Compound & Space group & System & Functional & Remark & Highest Γ-point phonon frequency [cm^-1] \\
\hline
IrPdCuGa & F$\bar{4}$3m, no. 216 & at 5 GPa & PBEsol & without LO-TO splitting & 227 \\
CaIn$_2$O$_4$ & Fd$\bar{3}$m, no. 227 & -3.6% biaxial strain in the (001) plane, other dimensions held & PBEsol & without LO-TO splitting & 638 \\
RhAg$_4$ & I4/m, no. 87 & -1.2% uniaxial strain along [001] & PBEsol & without LO-TO splitting & 181 \\
Pb$_2$GeSn & P3m1, no. 156 & -2.4% biaxial strain in the (0001) plane, other dimensions held & r²SCAN & without LO-TO splitting & 190 \\